Calculated properties

## BaRhAuP [P4/nmm, No. 129]
r2SCAN meta-GGA results
Rh–P nearest-neighbor distance: 2.36 angstrom
distance between nearest gold atoms: 2.79 angstrom
Ba–P nearest-neighbor distance: 3.29 angstrom